First-principles data

Within RPBE, interstitial C at the asymmetric 35.4° grain boundary (1 -4 1)/(-11 -4 5) (Σ27) in fcc Ir (site ranked 134 of 148 from the most stable by a learned potential, 1.06 solute atoms per nm²) (remark: not checked against measurements) is found to have a segregation energy from its most stable site in bulk Ir (negative if bound) of 0.23 eV.